DFT results

isolated W(ads) at step B (triangular microfacet) of Mg(0001); transition-state theory on PBEsol with r²SCAN+rVV10's prefactor (remark: the same calculation in r2SCAN+rVV10 missed its lab check on barriers; the adatom is metastable, as it's lower once it enters or rearranges the surface; functionals disagree on its spin); downhill hop rate across the step edge, per path, 25 °C 10 s⁻¹; downhill hop rate across the step edge, per path, 100 °C 1800 s⁻¹; downhill hop rate across the step edge, per path, 250 °C 620000 s⁻¹; downhill hop rate across the step edge, per path, 400 °C 1.6e+07 s⁻¹